DFT results

RPBE//r2SCAN+rVV10 run on dimerized Si0.5Ge0.5(100) (2×1) with one H at each end of every dimer, after O adsorption at an areal density of 6.5 atoms per nm², removal of one surface atom as SiH(g), 1.23 nm² surface cell (remark: not checked against measurements; a rebuilt layer, which a real surface needn't reach; an upper bound; one random arrangement of the alloy) finished: energy of removal at the most favourable site found, using surface ligands where any are needed = 5.43 eV
LAK + Landauer transport run on Σ83 (735)[11-2] symmetric tilt grain boundary in fcc Ag (remark: the same calculation in r2SCAN missed its lab check) finished: specific resistance = 0.209 fΩ m², average reflection probability R = 15.5 %, G/A (Landauer) = 0.7431 ×10¹⁵ S/m²
r2SCAN+rVV10 run on boron-doped zinc blende AlN, 6.25 at.% on the cation sublattice, fully relaxed, single Al45B3N48 SQS (remark: the same calculation in HSE06 missed its lab check) finished: calculated VBM–CBM gap (counting any defect levels) = 3.8 eV
B2GP-PLYP-D3(BJ)//ωB97X-D3(BJ) run on gas-phase dissociative electron attachment e⁻ + Rh(hfac) → Rh + hfac⁻, hfac: hexafluoroacetylacetonato (remark: not checked against measurements; a ground state's spin is unsure; an atom's spin-orbit lowering may be too small) finished: 0 K thermochemical threshold energy = -0.29 eV
r2SCAN on r2SCAN+rVV10 geometries run on bare NiAl (110) substrate, intact adsorbed AsH3, coverage = 1.08/nm2 (remark: at best metastable, as a reacted form is lower) finished: work function after adsorption = 4.15 eV
HSE06 on r2SCAN geometries run on CdTe (space group F-43m, cubic), [100] tensile deformation with full transverse and shear relaxation (remark: past the first instability in r2SCAN; on a coarse k-mesh that may miss the band edges) finished: Eg at σ_max(r2SCAN) = 0.00 eV
r2SCAN+rVV10 run on amorphous Ta2O5 with 4.7 OH per nm², reaction C5H7O2* + H* → Hacac at a full inhibitor layer of acetylacetone (enol) (bound by Hacac + OH* → C5H7O2* + H2O; 3.1 per nm²), 1.27 nm² cell (remark: this method missed its lab check on layers' densities and losses; a higher saddle may lie on the way; one patch of a glass that a learned potential made; other bonds change too; the slab has a lower form) finished: activation barrier = 1.20 eV
r2SCAN on r2SCAN+rVV10 geometries run on Ru(0001)-p(2×2)-O (θ = 1/4, hcp sites), Cl atom (bonded to 3 Ru of the surface; one of 2 alike) of reacted GaCl3 (split into ClGa (on Ru) and 2 × Cl (on Ru)), coverage = 0.99/nm2 (remark: other products may be lower) finished: Bader atomic charge q(Cl) in the electronic ground state = -0.42 e, atoms-in-molecules (AIM) charge on Cl with the core vacancy present and its charge counted = 0.01 e, screening electrons gained by the adsorbate with the core hole (Bader count, which overstates charge transfer) = 0.64
ωB97M-V/SMD//B3LYP-D4 with no outer waters run on aqueous conversion of [Si(C2O4)2(OH)(H2O)]⁻ (octahedral, singlet, ligand bound by 4 carboxyl O) to [Si(C2HO4)(C2O4)(OH)2]⁻ (trigonal bipyramidal, singlet, ligand bound by 3 carboxyl O, protonated at carboxyl O), balanced by liquid water; ligand, in any protonation state: oxalate (remark: not checked against measurements) finished: standard Gibbs free energy change at 25 °C = 11.3 kJ/mol
r2SCAN+rVV10 run on bare W(110), reaction [C4H10O3P]* + MoCl5 → Cl* + [C4H10O3P]MoCl4* at a full inhibitor layer of butylphosphonic acid (bound by BuPO3H2 → PC4H10O3* + ½ H2; 5.4 per nm²), less one molecule per cell,, 1.48 nm² cell (remark: not checked against measurements; the reference layer relaxed to a lower form; the top may be a constrained point on the way into the layer) finished: ΔE‡ relative to the separated reactants = -2.48 eV
rev-vdW-DF2//r2SCAN+rVV10 run on Si(111) with one H on each top Si atom, etch step (*Si)Ge(OH)3 → *Si(OH) + Ge(OH)2(g) (Ge(OH)2 leaving), 1.15 nm² surface cell (remark: r2SCAN+rVV10 missed its lab check on desorption) finished: energy change of reaction through to fully separated products = 0.22 eV, energy to desorb the gaseous product = 0.40 eV
RPBE-D3//r2SCAN+rVV10 run on atomic Cl adsorbed on hydroxylated α-Al2O3(0001), with 5.1 terminal OH and 5.1 bridging OH per nm², adsorbate loading of 0.73 per nm² (remark: not checked against measurements) finished: ΔE_ads (negative means binding) = -0.95 eV, E_ads (vs. ½ Cl2) = 0.35 eV
B2GP-PLYP-D3(BJ)//ωB97X-D3(BJ) run on gas-phase dissociative ionization e⁻ + AlHMe2 → AlHMe + CH3⁺ + 2 e⁻ (remark: not checked against measurements) finished: 0 K thermochemical threshold energy = 13.23 eV
DFT-r2SCAN run on NbSi2 (space group P6_222, hexagonal), (0001) stacking fault, displacement vector 1/6[2-1-10] (remark: rough) finished: expansion normal to the fault plane = 0.10 Å
r2SCAN+rVV10 run on O-bound tris(dimethylamido)molybdenum fragment from the reaction of Mo(NMe2)4 with surface O-H (byproduct HNMe2) on amorphous SiO2 having 4.1 OH per nm², reaction Mo(NMe2)3* + H2 → MoH(NMe2)2* + HNMe2, 1.45 nm² supercell (remark: not checked against measurements; a structure isn't fully relaxed; one patch of a glass that a learned potential made; the slab has a lower form) finished: ΔE‡ relative to the separated reactants = 0.84 eV, net reaction energy with reactants and products at infinite separation = 0.84 eV, ΔE_des (gaseous product) = 0.76 eV
r2SCAN + harmonic transition-state theory run on near-interface oxygen vacancy in a-ZrO2/a-SiO2, 2.7 Å into the amorphous ZrO2 from interface 1, total charge +1, reaction: H in the O vacancy → the vacancy + H on a nearby anion (remark: one path at one site in one model; the products have a lower arrangement; only H's modes are counted; no tunnelling; not checked against measurements) finished: reverse-rate isotope ratio, H over D, at T = 125 °C = 1.7, reverse-rate isotope ratio, H over D, at T = 400 °C = 1.5
scalar-relativistic r2SCAN run on isolated neutral Cr–Hf diatomic system, for the lowest-energy unrestricted determinant found finished: number of unpaired electrons (nα − nβ) at r = 0.3 Å = 2, number of unpaired electrons (nα − nβ) at r = 0.35 Å = 2, number of unpaired electrons (nα − nβ) at r = 0.4 Å = 0.00, number of unpaired electrons (nα − nβ) at r = 0.45 Å = 0.00, number of unpaired electrons (nα − nβ) at r = 0.5 Å = 0.00, number of unpaired electrons (nα − nβ) at r = 0.6 Å = 0.00
ωB97M-V/C-PCM//B3LYP-D4 run on aqueous-phase Si–Cl scission of SiCl(OH)2-Cl by HF, explicit solvation by 3 further H2O, 1 mol dm⁻³ etchant, direct mechanism involving no adduct, as an alternative to the lowest route found (remark: this method missed its lab check) finished: Gibbs free energy of activation ΔG‡ at 25 °C for the greatest climb from the reactants or any previously reached minimum = 53.4 kJ/mol
RPBE on rescaled rev-vdW-DF2 geometries run on interstitial Cl in the subsurface of Al/Rh-terminated RhAl(110), Cl: 1.3 at./nm², strongest-binding site 2.15–4.3 Å deep (remark: the same calculation in rev-vdW-DF2 missed its lab check on pure metals) finished: energy of absorption per Cl atom from HCl gas, releasing ½ H2 gas (negative for exothermic uptake) = 7.38 eV, E_rel with respect to Cl_ads = 8.16 eV
RPBE-D3//r2SCAN+rVV10 run on SiH3(NiPr2) adsorbed on bare amorphous InGaZnO4, coverage 0.86 per nm², reacted: split into SiC6H16N (on Ga and O) and H (on Zn), 1 Si-H bond opened (remark: not checked against measurements; one small patch, and a learned potential made the glass; other products may be lower) finished: adsorption energy of the reacted state relative to the gas-phase molecule (negative if exothermic) = -2.54 eV
HSE06 on r2SCAN+rVV10 geometries run on Y dopant on the Hf site at the 180° (100) domain wall in orthorhombic Pca2_1 Hf0.5Zr0.5O2, same tetragonal pattern in both domains, no polar-layer offset, cation species alternating by plane along [001], defect charge -1, site (0, 0, 0) of the nonpolar parent cell, wall area per defect 51 Å², wall moving by the shift-inside path (O stays within its cation tetrahedron) (remark: not checked against measurements; the fixed cell favours places midway through a step; depends on the cell's width; uncorrected for its images' field, which can attract the wall) finished: barrier to the wall stepping through the defect in the more favorable direction = 0.060 eV, Ea for the wall step through the defect, harder direction = 0.061 eV, overall barrier to wall passage through the defect, lower-barrier direction = 0.345 eV, overall energy barrier for the domain wall to pass the defect, harder direction = 0.370 eV
DFT (LDA) run on perovskite modification of CdHfO3, sp. gr. R3c, zero applied stress, pseudo-cubic basis with c ≥ b ≥ a (remark: not checked against measurements) finished: average M–X–M angle between connected octahedra = 144.5 deg, largest deviation of α, β or γ from 90° = 2.4 deg
RPBE on rescaled rev-vdW-DF2 geometries run on F in place of one Ti atom 2.2 Å below the TiN(100) surface, relaxed F position: off-site (remark: the same calculation in rev-vdW-DF2 missed its lab check on pure metals; metastable, as a structure with a displaced host atom lies lower) finished: reaction energy for substituting F for Ti, consuming HF(g) and yielding ½ H2(g) and Ti(s) = 5.45 eV
r2SCAN+rVV10 run on pseudomorphic Nb on Pd(110), 2 monolayers (remark: the program warned about an electronic state; the slab's magnetism may be an artefact) finished: electron work function = 3.91 eV, minimum interatomic distance between the first monolayer and substrate Pd = 2.72 Å, QTAIM (Bader) charge per atom of the first layer = 0.66 e, layer-resolved Hirshfeld spin moment per atom of the top layer, absolute value = 0.30 μB, d-band center (εd) of the topmost layer relative to EF = 0.81 eV
DFT-r2SCAN run on amorphous In-Zn mixed oxide with a molar In-to-Zn ratio of 2:1, O atom (bonded to 5 In; 3.69 Å from the defect) at interstitial H (charge -1; as a hydroxyl; nearest metals Zn at 2.5 Å, Zn at 2.6 Å, In at 2.6 Å, In at 2.6 Å and In at 2.8 Å) (remark: not checked against measurements; a learned potential made the glass; it may ionize in a larger cell; metals trap two of the electrons, and in HSE06 such forms are almost never as stable as charge +1; includes a lasting rearrangement of the glass; without the cell's charged background, about 0.2 eV higher per unit of positive charge; with the core hole its sign may differ) finished: initial-state oxygen 1s core-electron binding energy minus its mean value in the film without defects = 0.05 eV, initial-state O 1s core-level shift (CLS) from the same atom's binding energy in the pristine structure = 0.09 eV
r2SCAN+rVV10 run on one Ru atom on free-standing pristine monolayer 1H-MoSe2, where it lands (remark: this method missed its lab check) finished: out-of-plane distance from the center plane of the sheet = 2.77 Å
RPBE//rev-vdW-DF2 run on the reaction cyclo[CH2CH2CH2CHCHCH]* → chd* + H* on Cu(111), chd: 1,3-cyclohexadiene finished: energy barrier for the surface reaction from the adsorbed initial state = 0.95 eV
a collision-limit estimate on CCSD(T)//PBE0-D3(BJ) run on gas-phase reaction Ga(NMe2)3 → Ga(NMe2)2 + NMe2 (remark: not checked against measurements) finished: log10 of the upper limit to the high-pressure-limit rate constant (s⁻¹) at 200 °C = -14.8, log10 of the upper limit to the high-pressure-limit rate constant (s⁻¹) at 300 °C = -8.7, log10 of the upper limit to the high-pressure-limit rate constant (s⁻¹) at 400 °C = -4.4
a collision-limit estimate on PBE0-D3(BJ) run on gas-phase reaction InCl2(NSi2H6) → InCl2 + NSi2H6, NSi2H6: disilylamido (remark: not checked against measurements) finished: log10 of the upper limit to the high-pressure-limit rate constant (s⁻¹) at 200 °C = -13.3, log10 of the upper limit to the high-pressure-limit rate constant (s⁻¹) at 300 °C = -7.6, log10 of the upper limit to the high-pressure-limit rate constant (s⁻¹) at 400 °C = -3.5
r2SCAN+rVV10 run on romarchite (SnO), Pt atom occupying a Sn lattice site finished: QTAIM charge of the Pt atom with the defect in the 0 charge state = 0.78 e
r2SCAN+rVV10 run on monoclinic (P21/c) Hf0.5Zr0.5O2 with Te on 3.12% of the cation sites, stress-free, one quasi-random Zr16Hf15TeO64 cell finished: ECN of Te = 4.1, mean bond length at Te sites = 2.033 Å, ECN of Hf = 6.7, mean bond length at Hf sites = 2.129 Å, ECN of Zr = 6.7, mean bond length at Zr sites = 2.141 Å
DFT (LDA) run on P21/c HfO2 with 6.25% of the cations replaced by Yb, charge-balanced by O vacancies at 1.56% site concentration, fully relaxed, single Hf30Yb2O63 SQS (remark: not checked against measurements) finished: energy above the polar orthorhombic phase (Pca2_1) = -42.1 meV per formula unit